With Boltzmann equation in r2SCAN, with Hg's mass set to 60.7, we obtain for Hg<sub>2</sub>GeSiP<sub>4</sub> (I-4) (temperature: 300, mass of: Hg, mass: 60.7) a κ<sub>l</sub>,avg (300 K, BTE, r2SCAN, mass of one element modified) of 5.47 W/(m K), a largest eigenvalue of κ<sub>lat</sub> (r2SCAN, phonon BTE, T = 300 K, one element's mass altered) of 5.59 W/(m K), a minimum over directions of the lattice thermal conductivity κ<sub>l</sub> at room temperature from r2SCAN Boltzmann transport with mass substitution on one element of 5.23 W/(m K), a r2SCAN-BTE phonon thermal conductivity anisotropy factor (highest/lowest direction) at room temperature after changing the atomic mass of one element of 1.07, a κ<sub>lat</sub> (avg., isotopically pure, 300 K, r2SCAN-BTE, mass of one element modified) of 5.50 W/(m K) and a mean phonon Γ/ω at room temperature (r2SCAN BTE, atomic mass of one species altered) of 1.98 %.
With Boltzmann equation in r2SCAN+rVV10, with Hg's mass set to 112.4, we obtain for Hg<sub>2</sub>Ge<sub>2</sub>AsP<sub>3</sub> (C2) (temperature: 300, mass of: Hg, mass: 112.4) a κ<sub>l</sub>,avg (300 K, BTE, r2SCAN, mass of one element modified) of 2.81 W/(m K), a largest eigenvalue of κ<sub>lat</sub> (r2SCAN, phonon BTE, T = 300 K, one element's mass altered) of 3.03 W/(m K), a minimum over directions of the lattice thermal conductivity κ<sub>l</sub> at room temperature from r2SCAN Boltzmann transport with mass substitution on one element of 2.69 W/(m K), a r2SCAN-BTE phonon thermal conductivity anisotropy factor (highest/lowest direction) at room temperature after changing the atomic mass of one element of 1.13, a κ<sub>lat</sub> (avg., isotopically pure, 300 K, r2SCAN-BTE, mass of one element modified) of 2.83 W/(m K) and a mean phonon Γ/ω at room temperature (r2SCAN BTE, atomic mass of one species altered) of 1.73 %.
Calculations on Ga<sub>2</sub>SiTe (I-42d) (temperature: 300, mass of: Te, mass: 32.1) with Boltzmann equation in r2SCAN, with Te's mass set to 32.1 yield a κ<sub>l</sub>,avg (300 K, BTE, r2SCAN, mass of one element modified) of 16.77 W/(m K), a largest eigenvalue of κ<sub>lat</sub> (r2SCAN, phonon BTE, T = 300 K, one element's mass altered) of 16.84 W/(m K), a minimum over directions of the lattice thermal conductivity κ<sub>l</sub> at room temperature from r2SCAN Boltzmann transport with mass substitution on one element of 16.64 W/(m K), a r2SCAN-BTE phonon thermal conductivity anisotropy factor (highest/lowest direction) at room temperature after changing the atomic mass of one element of 1.01, a κ<sub>lat</sub> (avg., isotopically pure, 300 K, r2SCAN-BTE, mass of one element modified) of 17.15 W/(m K) and a mean phonon Γ/ω at room temperature (r2SCAN BTE, atomic mass of one species altered) of 1.08 %.
Calculations on Er<sub>2</sub>AlS (erbium aluminum sulfide) (Cmcm) (temperature: 300, mass of: S, mass: 96.0) with Boltzmann equation in r2SCAN, with S's mass set to 96 (remark: without scattering by electrons; metallic, and in good metals electrons carry most of the heat; the lattice part leaves out scattering by electrons, so may be too high) yield a κ<sub>l</sub>,avg (300 K, BTE, r2SCAN, mass of one element modified) of 6.01 W/(m K), a largest eigenvalue of κ<sub>lat</sub> (r2SCAN, phonon BTE, T = 300 K, one element's mass altered) of 7.35 W/(m K), a minimum over directions of the lattice thermal conductivity κ<sub>l</sub> at room temperature from r2SCAN Boltzmann transport with mass substitution on one element of 4.25 W/(m K), a r2SCAN-BTE phonon thermal conductivity anisotropy factor (highest/lowest direction) at room temperature after changing the atomic mass of one element of 1.73, a κ<sub>lat</sub> (avg., isotopically pure, 300 K, r2SCAN-BTE, mass of one element modified) of 6.05 W/(m K) and a lattice thermal conductivity along the a axis at room temperature from the Boltzmann transport equation in r2SCAN with the atomic mass of one element changed of 6.42 W/(m K).
With Boltzmann equation in r2SCAN, with Cd's mass set to 207, we obtain for CdAl<sub>4</sub>O<sub>7</sub> (cadmium aluminum oxide) (C2/c) (temperature: 300, mass of: Cd, mass: 207.0) a κ<sub>l</sub>,avg (300 K, BTE, r2SCAN, mass of one element modified) of 7.68 W/(m K), a largest eigenvalue of κ<sub>lat</sub> (r2SCAN, phonon BTE, T = 300 K, one element's mass altered) of 9.74 W/(m K), a minimum over directions of the lattice thermal conductivity κ<sub>l</sub> at room temperature from r2SCAN Boltzmann transport with mass substitution on one element of 6.52 W/(m K), a r2SCAN-BTE phonon thermal conductivity anisotropy factor (highest/lowest direction) at room temperature after changing the atomic mass of one element of 1.50, a κ<sub>lat</sub> (avg., isotopically pure, 300 K, r2SCAN-BTE, mass of one element modified) of 7.75 W/(m K) and a mean phonon Γ/ω at room temperature (r2SCAN BTE, atomic mass of one species altered) of 1.22 %.
With Boltzmann equation in r2SCAN+rVV10, with Be's mass set to 200.6, we obtain for MgBeSe<sub>2</sub> (magnesium beryllium selenide) (I-42d) (temperature: 300, mass of: Be, mass: 200.6) a κ<sub>l</sub>,avg (300 K, BTE, r2SCAN, mass of one element modified) of 7.62 W/(m K), a largest eigenvalue of κ<sub>lat</sub> (r2SCAN, phonon BTE, T = 300 K, one element's mass altered) of 7.76 W/(m K), a minimum over directions of the lattice thermal conductivity κ<sub>l</sub> at room temperature from r2SCAN Boltzmann transport with mass substitution on one element of 7.55 W/(m K), a r2SCAN-BTE phonon thermal conductivity anisotropy factor (highest/lowest direction) at room temperature after changing the atomic mass of one element of 1.03, a κ<sub>lat</sub> (avg., isotopically pure, 300 K, r2SCAN-BTE, mass of one element modified) of 7.76 W/(m K) and a mean phonon Γ/ω at room temperature (r2SCAN BTE, atomic mass of one species altered) of 0.83 %.
With Boltzmann equation in r2SCAN, with Hg's mass set to 24.3, we obtain for MgHgO<sub>2</sub> (magnesium mercury oxide) (R-3m) (temperature: 300, mass of: Hg, mass: 24.3) a κ<sub>l</sub>,avg (300 K, BTE, r2SCAN, mass of one element modified) of 30.39 W/(m K), a largest eigenvalue of κ<sub>lat</sub> (r2SCAN, phonon BTE, T = 300 K, one element's mass altered) of 42.28 W/(m K), a minimum over directions of the lattice thermal conductivity κ<sub>l</sub> at room temperature from r2SCAN Boltzmann transport with mass substitution on one element of 24.44 W/(m K), a r2SCAN-BTE phonon thermal conductivity anisotropy factor (highest/lowest direction) at room temperature after changing the atomic mass of one element of 1.73, a κ<sub>lat</sub> (avg., isotopically pure, 300 K, r2SCAN-BTE, mass of one element modified) of 31.14 W/(m K) and a mean phonon Γ/ω at room temperature (r2SCAN BTE, atomic mass of one species altered) of 1.16 %.
Calculations on Ga<sub>2</sub>GeTe (I-42d) (temperature: 300, mass of: Ge, mass: 118.7) with Boltzmann equation in r2SCAN, with Ge's mass set to 118.7 yield a κ<sub>l</sub>,avg (300 K, BTE, r2SCAN, mass of one element modified) of 10.45 W/(m K), a largest eigenvalue of κ<sub>lat</sub> (r2SCAN, phonon BTE, T = 300 K, one element's mass altered) of 10.80 W/(m K), a minimum over directions of the lattice thermal conductivity κ<sub>l</sub> at room temperature from r2SCAN Boltzmann transport with mass substitution on one element of 9.76 W/(m K), a r2SCAN-BTE phonon thermal conductivity anisotropy factor (highest/lowest direction) at room temperature after changing the atomic mass of one element of 1.11, a κ<sub>lat</sub> (avg., isotopically pure, 300 K, r2SCAN-BTE, mass of one element modified) of 10.79 W/(m K) and a mean phonon Γ/ω at room temperature (r2SCAN BTE, atomic mass of one species altered) of 0.80 %.
Calculations on Cs<sub>2</sub>K<sub>2</sub>Cd<sub>3</sub>O<sub>5</sub> (cesium potassium cadmium oxide) (P-1) (temperature: 300, mass of: Cs, mass: 39.1) with Boltzmann equation in r2SCAN, with Cs's mass set to 39.1 yield a κ<sub>l</sub>,avg (300 K, BTE, r2SCAN, mass of one element modified) of 1.16 W/(m K), a largest eigenvalue of κ<sub>lat</sub> (r2SCAN, phonon BTE, T = 300 K, one element's mass altered) of 1.40 W/(m K), a minimum over directions of the lattice thermal conductivity κ<sub>l</sub> at room temperature from r2SCAN Boltzmann transport with mass substitution on one element of 0.96 W/(m K), a r2SCAN-BTE phonon thermal conductivity anisotropy factor (highest/lowest direction) at room temperature after changing the atomic mass of one element of 1.46, a κ<sub>lat</sub> (avg., isotopically pure, 300 K, r2SCAN-BTE, mass of one element modified) of 1.16 W/(m K) and a mean phonon Γ/ω at room temperature (r2SCAN BTE, atomic mass of one species altered) of 5.18 %.
With Boltzmann equation in r2SCAN, with Mg's mass set to 91.2, we obtain for MgZrN2 (I41/amd) (temperature: 300, mass of: Mg, mass: 91.2) a κ<sub>l</sub>,avg (300 K, BTE, r2SCAN, mass of one element modified) of 10.31 W/(m K), a largest eigenvalue of κ<sub>lat</sub> (r2SCAN, phonon BTE, T = 300 K, one element's mass altered) of 11.32 W/(m K), a minimum over directions of the lattice thermal conductivity κ<sub>l</sub> at room temperature from r2SCAN Boltzmann transport with mass substitution on one element of 8.31 W/(m K), a r2SCAN-BTE phonon thermal conductivity anisotropy factor (highest/lowest direction) at room temperature after changing the atomic mass of one element of 1.36, a κ<sub>lat</sub> (avg., isotopically pure, 300 K, r2SCAN-BTE, mass of one element modified) of 10.79 W/(m K) and a mean phonon Γ/ω at room temperature (r2SCAN BTE, atomic mass of one species altered) of 1.80 %.
With Boltzmann equation in r2SCAN+rVV10, with Hg's mass set to 65.4, we obtain for HgZn<sub>3</sub>Se<sub>4</sub> (mercury zinc selenide) (Pmn2<sub>1</sub>) (temperature: 300, mass of: Hg, mass: 65.4) a κ<sub>l</sub>,avg (300 K, BTE, r2SCAN, mass of one element modified) of 4.60 W/(m K), a largest eigenvalue of κ<sub>lat</sub> (r2SCAN, phonon BTE, T = 300 K, one element's mass altered) of 4.81 W/(m K), a minimum over directions of the lattice thermal conductivity κ<sub>l</sub> at room temperature from r2SCAN Boltzmann transport with mass substitution on one element of 4.42 W/(m K), a r2SCAN-BTE phonon thermal conductivity anisotropy factor (highest/lowest direction) at room temperature after changing the atomic mass of one element of 1.09, a κ<sub>lat</sub> (avg., isotopically pure, 300 K, r2SCAN-BTE, mass of one element modified) of 4.67 W/(m K) and a mean phonon Γ/ω at room temperature (r2SCAN BTE, atomic mass of one species altered) of 1.99 %.
Calculations on half-Heusler TiPdSn (F-43m) (temperature: 300, mass of: Ti, mass: 88.9) with Boltzmann equation in r2SCAN, with Ti's mass set to 88.9 yield a κ<sub>l</sub>,avg (300 K, BTE, r2SCAN, mass of one element modified) of 12.46 W/(m K), a largest eigenvalue of κ<sub>lat</sub> (r2SCAN, phonon BTE, T = 300 K, one element's mass altered) of 12.46 W/(m K), a minimum over directions of the lattice thermal conductivity κ<sub>l</sub> at room temperature from r2SCAN Boltzmann transport with mass substitution on one element of 12.46 W/(m K), a r2SCAN-BTE phonon thermal conductivity anisotropy factor (highest/lowest direction) at room temperature after changing the atomic mass of one element of 1.00, a κ<sub>lat</sub> (avg., isotopically pure, 300 K, r2SCAN-BTE, mass of one element modified) of 13.02 W/(m K) and a mean phonon Γ/ω at room temperature (r2SCAN BTE, atomic mass of one species altered) of 0.56 %.